Compound, Space group, Functional, Calculated bandgap [eV]
Rb2KAu3As2, R-3m, HSE06 hybrid DFT, 1.67
Pb₂Rb₂Si₂O₇, P-3m1, HSE06 hybrid DFT, 4.37
Y2NiPd, P21/m, r2SCAN meta-GGA, 0.00
RbGeBrF2, P21/m, HSE06 hybrid DFT, 4.70
Cu₂AgCl₆, P-1, r²SCAN+U+rVV10, 0.28
TlNa₂SbS₄, P-42₁c, r²SCAN+rVV10, 2.20
Nb₃Bi₇O₁₈, P1, HSE06 hybrid DFT, 3.26
Ni₅Mn₄Si₃, Amm2, r2SCAN meta-GGA, 0.00